Calculated properties

* Hf2ZrAl3 (Cmmm, No. 65), in the Hf2ZrIn3 lattice: DFT (r2SCAN) (remark: without LO-TO splitting) highest phonon wavenumber at q = 0 (without LO–TO splitting) 244 cm⁻¹
* silicon ditelluride (Ibam, No. 72), (001) biaxial strain, ε = -1.5%: vdW-DF-cx (remark: without LO-TO splitting) highest phonon wavenumber at q = 0 (without LO–TO splitting) 390 cm⁻¹
* BaCa3Zn4Ge4 (C2/m, No. 12), uniaxial strain ∥ [001]: -2.4%, transverse dimensions constant: PET-OMAD-S (machine-learned potential) (remark: without LO-TO splitting) highest phonon wavenumber at q = 0 (without LO–TO splitting) 251 cm⁻¹
* Pt2Mo-type VNi2 (Immm): MEAM (force field) (remark: doubtful: it relaxed to a cell whose proportions differ from the given one's by over 8%; without LO-TO splitting) highest phonon wavenumber at q = 0 (without LO–TO splitting) 402 cm⁻¹
* SrMgSb (I4/mmm, No. 139), in the CaMgSb lattice: hybrid DFT (HSE06) (remark: without LO-TO splitting) highest phonon wavenumber at q = 0 (without LO–TO splitting) 261 cm⁻¹
* B2PAs (P-4m2, No. 115), (100) biaxial strain, ε = -1.5%: DFT (PBEsol) (remark: without LO-TO splitting) highest phonon wavenumber at q = 0 (without LO–TO splitting) 786 cm⁻¹
* In5AlP4As2 (P3m1), +2.4% biaxial strain in the (0001) plane, other dimensions held: DFT (r2SCAN) (remark: without LO-TO splitting) highest phonon wavenumber at q = 0 (without LO–TO splitting) 413 cm⁻¹
* Al2SSe2 (Imm2): DFT (PBEsol) (remark: without LO-TO splitting) highest phonon wavenumber at q = 0 (without LO–TO splitting) 477 cm⁻¹